First-principles data

1. FeS6F2 [P-1]: r2SCAN+rVV10 effective mass mn* for electrons 10° away from the c axis 0.53 m₀, effective electron mass at 13° to the b* axis 1.8 m₀, electron eff. mass (17° off the (100) normal) 4.2 m₀
2. Ba6PtRu2O12Cl2 [P-3m1]: r²SCAN electron effective mass in the ab plane 2.8 m₀
3. Ca(AsF6)(BF4) [Pnma]: r²SCAN electron effective mass along b 1.2 m₀, electron effective mass along the c axis 1.3 m₀, electron effective mass along [100] 1.4 m₀
4. Ce4HfO10 [R-3m]: r²SCAN electron effective mass in the ab plane 12 m₀
5. CaSn4Se5 [Immm]: r2SCAN+rVV10 electron effective mass along b 0.10 m₀, electron effective mass along the c axis 0.31 m₀, electron effective mass along [100] 0.41 m₀
6. Sr2LaPaAs4 [P2/m]: r2SCAN+rVV10 me* (3° from [101]) 0.34 m₀, electron effective mass along b 0.40 m₀, me* (4° from [10−1]) 1.8 m₀
7. Cd2(BO3)F [Pnma]: r²SCAN electron effective mass along the c axis 0.39 m₀, electron effective mass along [100] 0.40 m₀, electron effective mass along b 0.42 m₀
8. Cs2CdV2O6Cl2 [Cm]: r²SCAN electron eff. mass (3° off the (100) normal) 7.4 m₀, electron effective mass along b 11 m₀